## Sr27Se20S6 [Immm]
r2SCANh results
theoretical lowest direct bandgap: 0.37 eV
mass per unit volume: 4.24 g cm⁻³
E_hull (compound itself excluded from the hull): 12 meV per atom